DFT results

SevenNet-0 (machine-learned potential) gives TaTiRu6 (Pmm2) a bulk modulus K of 250 GPa. PET-OMat-S (machine-learned potential) gives YScZr6Cu4 (I4mm) a bulk modulus K of 89 GPa. r2SCAN gives LaCuSTe (P21/c) a bulk modulus K of 65 GPa. PET-OMat-S (machine-learned potential) predicts that Sr$_4$AgPtPd$_6$Al$_8$ (I-42m) has a bulk modulus K of 74 GPa. PET-OMat-S (machine-learned potential) predicts that Al$_3$GaS$_4$Se$_2$ (Cm) has a bulk modulus K of 27 GPa. SevenNet-0+D3(BJ) (machine-learned potential) gives Sb6Se2Te7 (Cm) a bulk modulus K of 44 GPa. PBEsol gives Rh2AgAu3Zn6 (I4mm) a bulk modulus K of 149 GPa. PET-OMat-S (machine-learned potential) predicts that Co$_4$PtAl$_5$ (P4/mmm) has a bulk modulus K of 177 GPa. r2SCAN predicts that Mg$_5$Ta$_4$ (I4/mmm) has a bulk modulus K of 83 GPa. PET-OMAD-S (machine-learned potential) gives Ta$_2$NbWC$_4$ (P4mm) a bulk modulus K of 310 GPa. PET-MAD-S 1.6 (machine-learned potential) gives Ti2Nb3N5 (C2/m) a bulk modulus K of 275 GPa. PBEsol predicts that SbAs2Se6 (C2/c) has a bulk modulus K of 34 GPa.